DFT results

1. Li2AgPS4 (space group I-42m): PET-OMat-S (machine-learned potential) lowest zone-centre optic mode frequency (negative when imaginary) 55.17 1/cm
2. Al2Se2Te (space group I4_1md), -4.5% [100] uniaxial strain: PBE0 computed lowest direct bandgap 3.834 eV
3. AlGa4N4As (space group I-4m2), under an applied pressure of 20 GPa: HSE12 mean atomic volume 11.7 Å^3/atom
4. PbRhHfLi (space group F-43m): DFT (PBEsol) total (electronic + ionic) dielectric constant 30.1
5. Be2Ge2BiSb3 (space group C2): HSE06 hybrid DFT computed bandgap 0.44 eV
6. SrCaZn2Sn2 (space group P3m1): HSE06 hybrid DFT (remark: doubtful: it relaxed to a cell whose proportions differ from the given one's by over 8%) electronic DOS in a window of about ±0.2 eV centered on the Fermi energy 0.092 states/eV per atom
7. Ga2MgSe3Te (space group P1): SevenNet-0+D3(BJ) (machine-learned potential) mean atomic volume 26.0 Å^3/atom
8. AlGa2AsSe2S (space group Cm): HSE06 hybrid DFT computed bandgap 1.82 eV
9. GaInZrHf (space group P4mm): HSE06 hybrid DFT (remark: doubtful: it includes the strain energy of another functional's geometry) formation energy from the elements -0.44 eV atom⁻¹
10. YSH (space group P-6m2): TM mean atomic volume 14.9 Å^3/atom
11. Cr2ZrSiC4 (space group P3m1): AM05 formation energy from the elements 0.26 eV atom⁻¹
12. La3Ni2O6 (space group I4/mmm): DFT (PBEsol) (remark: without LO-TO splitting) highest-frequency Γ mode without LO–TO splitting 491 1/cm
13. Sn2AgCuSc2S6 (space group Cm): HSE06 hybrid DFT maximum zone-centre vibrational frequency of the computational cell 355.5 1/cm
14. GaCa3O (space group Pm-3m), (001) in-plane biaxial strain of +1.6%: r2SCAN meta-GGA maximum distance from Ga to its first-shell neighbors 3.430 Å
15. Ge3S4Te2 (space group P3m1): vdW-DF3-opt2 electronic DOS in a window of about ±0.2 eV centered on the Fermi energy 0.453 states/eV per atom
16. ZrS2 (space group P6_3mc), +3% strain along the [11-20] axis, no transverse cell relaxation: DFT-LDA computed lowest direct bandgap 1.374 eV
17. Li6YLuAs4 (space group C2/m), +3% biaxial strain in the (100) plane, other dimensions held: PET-OMat-S (machine-learned potential) (remark: without LO-TO splitting) highest-frequency Γ mode without LO–TO splitting 415 1/cm
18. NiTa (space group Cmcm): PET-OMat-S (machine-learned potential) bulk modulus B 197 GPa
19. AlPt2La2 (space group Immm): HSE06 hybrid DFT electronic DOS in a window of about ±0.2 eV centered on the Fermi energy 0.526 states/eV per atom, VRH shear modulus G 33.42 GPa, polycrystalline Young's modulus (Hill) 90.13 GPa, Poisson's ratio (Voigt–Reuss–Hill average) 0.348, longitudinal sound speed in the polycrystalline material 3.783 km s⁻¹, transverse wave speed cT in a polycrystalline solid 1.825 km s⁻¹
20. Ba2AlBiO6 (space group Fm-3m): MACE-MPA-0+D3(BJ) (machine-learned potential) longitudinal sound speed in the polycrystalline material 5.620 km s⁻¹, transverse wave speed cT in a polycrystalline solid 3.217 km s⁻¹, elastic Debye temperature θD 443.8 K
21. Sc6Ca4O13 (space group I-43m): r2SCAN meta-GGA conduction-band effective mass 0.57 m_e
22. InAuZr (space group P6_3mc): r2SCAN meta-GGA mean atomic volume 21.1 Å^3/atom
23. PdFe4Zr (space group F-43m): r2SCAN meta-GGA net spin moment 1.59 Bohr magnetons per atom
24. double perovskite NbScBa2O6 (space group Fm-3m): BEEF-vdW formation energy from the elements -3.23 eV atom⁻¹